Calculated properties

compound & symmetry & method & conduction-band effective mass [m_e] \\
\hline
GaLa₃Te₆ & Cmc2₁, #36 & r2SCAN+rVV10 & 0.69 \\
ScYLi₂Te₄ & P2/m, #10 & r2SCAN+rVV10 & 0.55 \\
KYS₂O₈ & R-3, #148 & r2SCAN & 6.90 \\
OsTaLiGe & F-43m, #216 & r2SCAN & 0.39 \\
SrCuMgP₂O₈ & P-1, #2 & r2SCAN & 23.00 \\
Ba₂MgO₆H₆ & P2₁/c, #14 & r2SCAN & 0.45 \\
Pa₂LiK₃S₆ & C2/m, #12 & r2SCAN+rVV10 & 5.50 \\
CoAgCa₂N₂ & Pmmm, #47 & r2SCAN & 0.68 \\
Ca₂KBr₅ & Immm, #71 & r2SCAN+rVV10 & 0.40 \\
GaO & Imm2 & r2SCAN & 0.27 \\
Ga₃Te₃I & Pnma, #62 & r2SCAN+rVV10 & 0.28 \\
SnAg₂Te₂ & Pm, #6 & r2SCAN+rVV10 & 0.27 \\
AlInBeSe₄ & I-4, #82 & r2SCAN & 0.26 \\
BaUP2S8 & P42/mbc & r2SCAN+rVV10 & 28.00 \\
RbHS₃ & P2₁, #4 & r2SCAN+rVV10 & 2.90 \\
KH₃Se₂O₈ & P2₁/c, #14 & r2SCAN & 0.75 \\
CuCoO3 & R-3 & r2SCAN+U & 6.10 \\
PSF₃ & P2₁/c, #14 & r2SCAN+rVV10 & 0.59 \\
AuCu₃S₂ & P1, #1 & r2SCAN & 0.44 \\
Cd6SnO8 & Fm-3m & r2SCAN & 0.20 \\
Tl2Cr2GeSe6 & C2/m & r2SCAN+rVV10 & 1.40 \\
SiS₂O₈ & C2/m, #12 & r2SCAN+rVV10 & 0.69 \\
NbGd₃O₇ & Pc, #7 & r2SCAN & 4.90 \\
ZrHgTlF₇ & Cmcm, #63 & r2SCAN & 0.85 \\
CaTeO₄ & P2/c, #13 & r2SCAN & 0.57 \\
BaCN2 & Pnma & r2SCAN & 0.70 \\
AlMgPm₃S₇ & P6₃, #173 & r2SCAN & 1.80 \\
Pb₃O₅ & Cmce, #64 & r2SCAN & 1.80 \\
BaPuO₄(OH)·H₂O & P-1, #2 & r2SCAN & 20.00 \\
HgCdTe2 & Pbcn & r2SCAN+rVV10 & 0.29 \\
Rh₂ZnSe₄ & Fd-3m, #227 & r2SCAN & 0.34 \\
SrCs₃Ge₂Cl₉ & P-3m1, #164 & r2SCAN+rVV10 & 0.70 \\